1. hydroxylated α-cristobalite SiO₂(101) (single silanols, 4.9 OH/nm²), band of the bend of OH bonded to Si (mixed with the rock of CH3 bonded to Si; Si-O stretch of OH bonded to Si; 2 modes per cell) at the reacting site after the step O-H* + SiMe3(NMe2) → O-SiMe3* + HNMe2, in-plane cell area of 1.6 nm²: r²SCAN+rVV10 (remark: the product may have lower forms) share of the named motion in the band 43 %